{"compound": "monoclinic HfO2", "system": "C_O-Sn_Hf associate, on the O site with 3 Hf neighbours at a mean 2.08 Å, net spin 1 μB at charge +1 and 2 μB at charge 0", "method": "HISS", "remark": "one charge is never the lowest (negative U); the spin is unsure; such values missed their lab check", "vertical electron photoionization energy of the defect in charge state 0 [eV]": 5.57}
{"compound": "gaseous H2CN", "system": "name: methaniminyl radical", "method": "binary-encounter-Bethe (BEB) theory on G0W0 levels//ωB97X-D3(BJ)", "remark": "not checked against measurements", "energy of the electron-impact ionisation cross-section maximum [eV]": 81}